{"compound": "potassium actinium bismuth selenide K₂AcBiSe₄", "space_group": "P2/m", "system": "Ba at the Ac position (Ba_Ac), 1 in 4", "method": "r²SCAN+SOC", "remark": "doubtful: it includes the strain energy of another functional's geometry", "substitutional energy [eV]": 2.33}
{"compound": "zirconium nickel copper silicide ZrNiCuSi₂", "space_group": "I-4m2", "system": "Nb at the Zr position (Nb_Zr), 1 in 5", "method": "r²SCAN+rVV10", "substitutional energy [eV]": 1.43}
{"compound": "ordered Hf₂Se₀.₅S₀.₅", "space_group": "P-6m2", "system": "P at the S position (P_S), 1 in 4", "method": "MACE-MPA-0 (machine-learned potential)", "substitutional energy [eV]": 0.60}
{"compound": "GaS", "space_group": "R-3m", "system": "Bi substituting for S, 1 in 26", "method": "rVV10", "substitutional energy [eV]": 2.71}
{"compound": "ZrTa3C4", "space_group": "Pmmm", "system": "Sc substituting for Zr, 1 in 4", "method": "DFT-HSE06", "remark": "doubtful: it includes the strain energy of another functional's geometry", "substitutional energy [eV]": -0.08}
{"compound": "ReSeTe", "system": "As at the Se position (As_Se) (site 1 of 2) in a sheet, 1 in 12", "method": "DFT-PBEsol", "substitutional energy [eV]": 1.01}
{"compound": "Y4CoCu3", "space_group": "Pmm2", "system": "Fe substituting for Cu (site 3 of 3), 1 in 12", "method": "DFT-PBEsol", "substitutional energy [eV]": 0.75}
{"compound": "barium tantalum ruthenium arsenide BaTaRuAs₂", "space_group": "I-4m2", "system": "Al at the As position (Al_As), 1 in 10", "method": "DFT-HSE06", "substitutional energy [eV]": 1.72}
{"compound": "Rh3GeBi2", "space_group": "Cm", "system": "Cd substituting for Bi, 1 in 12", "method": "DFT-PBEsol", "substitutional energy [eV]": 0.59}
{"compound": "lanthanum rhodium silver arsenide La₂Rh₄AgAs₃", "space_group": "C222", "system": "Pt at the Rh position (Pt_Rh) (site 2 of 3), 1 in 12", "method": "DFT (LDA)", "remark": "doubtful: it includes the strain energy of another functional's geometry", "substitutional energy [eV]": 0.37}
{"compound": "Cu3Au-type Cu₃Pd", "system": "Sb at the Pd position (Sb_Pd), 1 in 8", "method": "DFT-HSE06", "substitutional energy [eV]": 0.37}
{"compound": "CrMn2AuN", "space_group": "P2", "system": "Ag substituting for Au, 1 in 6", "method": "DFT-r2SCAN", "substitutional energy [eV]": 0.95}
{"compound": "stannite copper zinc germanium selenide", "space_group": "I-42m", "system": "In at the Zn position (In_Zn), 1 in 4", "method": "PET-MAD-S 1.6 (machine-learned potential)", "substitutional energy [eV]": 0.64}
{"compound": "Ir₂AgZn₉ intermetallic", "space_group": "P4/mmm", "system": "Al at the Zn position (Al_Zn) (site 1 of 4), 1 in 36", "method": "PET-OMat-S (machine-learned potential)", "substitutional energy [eV]": 0.08}
{"compound": "zinc tin antimonide", "space_group": "I-42d", "system": "Hf at the Zn position (Hf_Zn), 1 in 8", "method": "DFT-r2SCAN", "substitutional energy [eV]": 1.50}
{"compound": "Pd₁₂AgSn₃ intermetallic", "space_group": "P4/mmm", "system": "Bi at the Sn position (Bi_Sn) (site 1 of 2), 1 in 6", "method": "DFT-PBEsol", "substitutional energy [eV]": 1.05}
{"compound": "scandium tin bismuth nitride Sc₄SnBiN₂", "space_group": "P-6m2", "system": "P at the N position (P_N), 1 in 8", "method": "DFT-r2SCAN", "substitutional energy [eV]": 1.46}
{"compound": "CrB-type scandium monosilicide", "space_group": "Cmcm", "system": "Ti at the Sc position (Ti_Sc), 1 in 14", "method": "r²SCAN-L", "remark": "doubtful: it includes the strain energy of another functional's geometry", "substitutional energy [eV]": 0.47}
{"compound": "palladium silver selenide Pd₂AgSe₄", "space_group": "I4₁/amd", "system": "In at the Ag position (In_Ag), 1 in 4", "method": "DFT-PBEsol", "substitutional energy [eV]": -0.51}
{"compound": "Ca₃Cu₂ intermetallic", "space_group": "P4/mbm", "system": "Sc at the Ca position (Sc_Ca) (6-fold site), 1 in 18", "method": "DFT-r2SCAN", "substitutional energy [eV]": 0.23}
{"compound": "CuIn", "space_group": "P63/mmc", "system": "Ge substituting for In, 1 in 12", "method": "DFT-r2SCAN", "remark": "doubtful: a reported test of magnetic order or of stability may not show what is said of it", "substitutional energy [eV]": 0.30}
{"compound": "A15 Ta3Au", "space_group": "Pm-3n", "system": "Y substituting for Au, 1 in 8", "method": "BLYP", "remark": "doubtful: it includes the strain energy of another functional's geometry", "substitutional energy [eV]": 1.72}
{"compound": "manganese nickel phosphide MnNi₅P", "space_group": "P4/mmm", "system": "Pt at the Ni position (Pt_Ni) (11-fold site), 1 in 20", "method": "BEEF-vdW", "remark": "doubtful: it includes the strain energy of another functional's geometry", "substitutional energy [eV]": -0.05}
{"compound": "SrMg₆Al₂ intermetallic", "space_group": "P4/mmm", "system": "Y at the Sr position (Y_Sr), 1 in 4", "method": "rev-vdW-DF2", "remark": "doubtful: it includes the strain energy of another functional's geometry", "substitutional energy [eV]": 0.08}
{"compound": "PtS₄Se₄Sn₃", "space_group": "P3m1", "system": "Sb at the Sn position (Sb_Sn) (site 1 of 3), 1 in 9", "method": "DFT-HSE06", "remark": "doubtful: it includes the strain energy of another functional's geometry", "substitutional energy [eV]": 0.95}
{"compound": "cubic Na3PSe4", "space_group": "I-43m", "system": "S substituting for Se, 1 in 16", "method": "DFT-HSE06", "substitutional energy [eV]": -0.25}
{"compound": "As₃BGaIn", "space_group": "Imm2", "system": "P at the As position (P_As) (next to 2 B), 1 in 15", "method": "r²SCAN+D3(BJ)", "substitutional energy [eV]": -0.14}
{"compound": "mercury zinc telluride Hg₃Zn₄Te₇", "space_group": "P1", "system": "Al at the Hg position (Al_Hg) (site 1 of 3), 1 in 6", "method": "DFT-r2SCAN", "remark": "doubtful", "substitutional energy [eV]": 0.12}
{"compound": "AsHf₂NiP", "space_group": "P6₃/mmc", "system": "Pt at the Ni position (Pt_Ni), 1 in 6", "method": "DFT-HSE06", "substitutional energy [eV]": 0.27}
{"compound": "C₂SeSnV₄", "space_group": "P-6m2", "system": "B at the C position (B_C), 1 in 8", "method": "vdW-DF-C09", "remark": "doubtful: it includes the strain energy of another functional's geometry", "substitutional energy [eV]": 0.33}
{"compound": "magnesium orthosilicate", "space_group": "Cmc2₁", "system": "Lu at the Mg position (Lu_Mg) (4-fold site), 1 in 12", "method": "r²SCAN+SOC", "substitutional energy [eV]": 1.98}
{"compound": "Zr₃Au₂Al intermetallic", "space_group": "Fd-3m", "system": "Cu at the Au position (Cu_Au), 1 in 8", "method": "DFT-r2SCAN", "substitutional energy [eV]": 0.68}